orthorhombic LuCrO₃ / PBE / calculated density: 8.44 g/cm^3 / formation energy ΔEcp relative to the most competing phases: -1 meV atom⁻¹ / atomisation energy per atom: 6.28 eV per atom
KIrHg3 [Pm-3m] / r2SCAN / calculated density: 9.52 g/cm^3 / formation energy ΔEcp relative to the most competing phases: 113 meV atom⁻¹ / atomisation energy per atom: 1.97 eV per atom / D(EF): 0.27 per eV per atom
Cs2CaMgF6 [Fm-3m] / r2SCAN / calculated density: 4.52 g/cm^3 / formation energy ΔEcp relative to the most competing phases: 9 meV atom⁻¹ / atomisation energy per atom: 4.66 eV per atom
CuCo₂(CN)₃ [Cmc2₁, #36] / r2SCAN / calculated density: 4.20 g/cm^3 / formation energy ΔEcp relative to the most competing phases: 442 meV atom⁻¹ / atomisation energy per atom: 5.18 eV per atom / D(EF): 0.04 per eV per atom
Cs2NiPt2Se4 [Fmmm] / r²SCAN+rVV10 / calculated density: 6.80 g/cm^3 / formation energy ΔEcp relative to the most competing phases: -1 meV atom⁻¹ / atomisation energy per atom: 4.08 eV per atom
Sr₃NiPtO₆ [R3̄c, #167] / r²SCAN+U / calculated density: 6.84 g/cm^3 / formation energy ΔEcp relative to the most competing phases: -10 meV atom⁻¹
RePdPt₇Pb [I4/mmm, #139] / r2SCAN / calculated density: 19.54 g/cm^3 / formation energy ΔEcp relative to the most competing phases: 34 meV atom⁻¹ / atomisation energy per atom: 5.53 eV per atom / D(EF): 0.71 per eV per atom
CoNiGe2 [P21/m] / r2SCAN / calculated density: 8.32 g/cm^3 / formation energy ΔEcp relative to the most competing phases: 8 meV atom⁻¹ / atomisation energy per atom: 4.46 eV per atom / D(EF): 0.25 per eV per atom
SrRu₂GeSi [Fdd2, #43] / PBE / calculated density: 6.41 g/cm^3 / formation energy ΔEcp relative to the most competing phases: -4 meV atom⁻¹ / atomisation energy per atom: 5.26 eV per atom / D(EF): 0.23 per eV per atom
KBrF₄ [I4/mcm, #140] / PBE / calculated density: 2.83 g/cm^3 / formation energy ΔEcp relative to the most competing phases: -105 meV atom⁻¹ / atomisation energy per atom: 2.82 eV per atom
Cs₂GeI₄Br₂ [I4/mmm, #139] / r²SCAN+rVV10 / calculated density: 4.77 g/cm^3 / formation energy ΔEcp relative to the most competing phases: 33 meV atom⁻¹ / atomisation energy per atom: 2.65 eV per atom
NaBiO2 [C2/c], no spin / PBE / calculated density: 6.79 g/cm^3 / atomisation energy per atom: 3.82 eV per atom
Ba₂ZrS₄ [I4/mmm, #139] / r²SCAN+rVV10 / calculated density: 4.23 g/cm^3 / formation energy ΔEcp relative to the most competing phases: -2 meV atom⁻¹ / atomisation energy per atom: 5.50 eV per atom
CsReF₆ [P1̄, #2] / r²SCAN+rVV10 / calculated density: 5.33 g/cm^3 / formation energy ΔEcp relative to the most competing phases: -53 meV atom⁻¹ / atomisation energy per atom: 4.44 eV per atom
BaYbMg4P4 [P-3m1] / r2SCAN / calculated density: 3.85 g/cm^3 / formation energy ΔEcp relative to the most competing phases: 6 meV atom⁻¹ / atomisation energy per atom: 3.58 eV per atom / D(EF): 0.33 per eV per atom
FeRhIr [Amm2] / r2SCAN / calculated density: 14.40 g/cm^3 / formation energy ΔEcp relative to the most competing phases: 64 meV atom⁻¹ / atomisation energy per atom: 5.84 eV per atom / D(EF): 0.77 per eV per atom
CeNi₄In [F4̄3m, #216] / r2SCAN / calculated density: 9.33 g/cm^3 / formation energy ΔEcp relative to the most competing phases: -2 meV atom⁻¹ / atomisation energy per atom: 4.51 eV per atom / D(EF): 1.10 per eV per atom
KLiMnTe2 [I-4m2] / r²SCAN+rVV10 / calculated density: 4.09 g/cm^3 / formation energy ΔEcp relative to the most competing phases: -12 meV atom⁻¹ / atomisation energy per atom: 3.23 eV per atom
Sr4BiNTe [I4mm] / r²SCAN+rVV10 / calculated density: 5.30 g/cm^3 / formation energy ΔEcp relative to the most competing phases: 31 meV atom⁻¹ / atomisation energy per atom: 3.86 eV per atom
SrCaSn [F4̄3m, #216] / r2SCAN / calculated density: 3.47 g/cm^3 / atomisation energy per atom: 3.11 eV per atom
Li₂MgAs₂ [P4̄2₁m, #113] / HSEsol / calculated density: 3.13 g/cm^3 / formation energy ΔEcp relative to the most competing phases: 174 meV atom⁻¹
NbTcO₄ [Pc, #7] / r2SCAN / calculated density: 6.25 g/cm^3 / formation energy ΔEcp relative to the most competing phases: -1 meV atom⁻¹ / atomisation energy per atom: 6.32 eV per atom
Sr₇Se₂Cl₁₀ [C2/m, #12] / PBE / calculated density: 3.01 g/cm^3 / formation energy ΔEcp relative to the most competing phases: 28 meV atom⁻¹ / atomisation energy per atom: 4.04 eV per atom
CaCuScTe₃ [Cmcm, #63] / r²SCAN+rVV10 / calculated density: 5.61 g/cm^3 / atomisation energy per atom: 4.25 eV per atom
Zr₃Al₃C₅ [R3m, #160] / r2SCAN / calculated density: 5.06 g/cm^3 / formation energy ΔEcp relative to the most competing phases: 127 meV atom⁻¹ / atomisation energy per atom: 6.55 eV per atom / D(EF): 0.16 per eV per atom [measured: Zr3Al3C5 (P63/mmc): density 5.02 g/cm³ (ceramic)]
Cs2TlAsBr6 [Fm-3m] / r2SCAN / calculated density: 4.47 g/cm^3 / formation energy ΔEcp relative to the most competing phases: 20 meV atom⁻¹ / atomisation energy per atom: 2.67 eV per atom
RbKMo₂F₆ [I422, #97] / r²SCAN+U / calculated density: 3.82 g/cm^3
LiMgPdSb [F4̄3m, #216] / r2SCAN / calculated density: 6.27 g/cm^3 / formation energy ΔEcp relative to the most competing phases: 91 meV atom⁻¹ / atomisation energy per atom: 3.09 eV per atom / D(EF): 0.10 per eV per atom
MnF₃ [C2/c, #15] / r²SCAN+U / calculated density: 3.66 g/cm^3 / formation energy ΔEcp relative to the most competing phases: -82 meV atom⁻¹ [measured: density 3.701 g/cm³ (monoclinic, VF3 type, powder, 291 K, X-ray diffraction)]
MgPb₂As₂ [R3̄m, #166] / r²SCAN+rVV10 / calculated density: 7.46 g/cm^3 / atomisation energy per atom: 3.11 eV per atom / D(EF): 0.158 per eV per atom
GePO₂F₅ [C2, #5] / r2SCAN / calculated density: 2.95 g/cm^3 / formation energy ΔEcp relative to the most competing phases: -40 meV atom⁻¹ / atomisation energy per atom: 4.46 eV per atom
KU4O9(OH)3 [R3] / r²SCAN+U / calculated density: 6.79 g/cm^3